Calculated properties

r2SCAN+rVV10 run on orthorhombic MgNiCu (Imma) finished: density of states N(E) averaged over approximately EF ± 0.2 eV = 0.535 states/eV per atom
revTPSS run on C15 TiCr2, (001) biaxial strain, ε = +1.5% finished: density of states N(E) averaged over approximately EF ± 0.2 eV = 0.545 states/eV per atom, total energy per atom referenced to zero strain = 4.618 meV atom⁻¹, mean biaxial stress (tension positive) = 4.211 GPa